PBEsol gives a rhodium-on-aluminum substitution (site 2 of 2) in D022 niobium trialuminide (I4/mmm, no. 139) (1-in-27 replacement) a density of states within about 0.4 eV of the Fermi level of 0.358 states/eV per atom.
PBEsol gives an indium-on-zinc substitution in tetragonal MgTiZn₂ (P4/mmm, no. 123) (1-in-16 replacement) a substitution energy of 0.17 eV.
r2SCAN predicts that monoclinic RhAuP₂O₈ (C2/m, no. 12) has a lattice constant a of 7.977 Å, a lattice constant b of 5.198 Å, a lattice constant c of 6.930 Å, a density of 5.680 g/cm³, a mean distance to the nearest neighbour of 1.610 Å and a mean distance from Au to its 2 nearest neighbours of 2.000 Å.
PBEsol predicts that a (001) slab of monoclinic SrRuPb₂O₆ (P2₁/c, no. 14) (8.3 Å thin film) has a surface energy of 0.63 J/m2.
r2SCAN gives a (010) slab of orthorhombic CsK₂Br₃ (Immm, no. 71) (6.9 Å thin film) an electron affinity of 0.98 eV.
r2SCAN gives a (100) slab of monoclinic ordered Zr₁.₅Ti₀.₅MoN₃ (C2/m, no. 12) (15.5 Å thin film) a density of states within about 0.2 eV of the Fermi level of 0.656 states/eV per atom.
r2SCAN+rVV10 gives an iron-on-copper substitution in stannite Cu₂CdSnTe₄ (x_Fe = 25%) (remark: doubtful: the moment doesn't fit the electron count, so bands are partly filled on this k-mesh) a theoretical widest gap near the Fermi level of 0.206 eV and a theoretical gap between filled and empty levels of 0.000 eV.
r2SCAN gives a cobalt-on-iridium substitution in cubic Ir₂NiGa (Fm3̄m, no. 225) (1-in-16 replacement) a substitution energy of -0.03 eV.
PBEsol predicts that the (001) surface of Cr2Al3 (P4132) (9.7 Å film) (remark: doubtful) has a work function of 4.35 eV.
PBEsol predicts that a neutral O vacancy (site 1 of 3) in AgInSe2O8 (C2/m) (36-atom cell, from the pure elements) has a defect formation energy of 0.98 eV.
HSE06 gives a neutral Ba vacancy (next to 2 Rh) in Ba5RhAu2 (Pbam) (32-atom cell) a density of states within about 0.4 eV of the Fermi level of 0.555 states/eV per atom.
PET-OMat-S (machine-learned potential) gives cubic Rb₂ReBr₆ (Fm3̄m, no. 225) (remark: not the ground state) a shear modulus (Hill average) of 4.52 GPa, a Young's modulus (Hill average) of 11.74 GPa, an elastic constant C11 of 14.23 GPa, an elastic constant C12 of 7.42 GPa, an elastic constant C44 of 5.47 GPa and a Poisson's ratio (Hill average) of 0.298.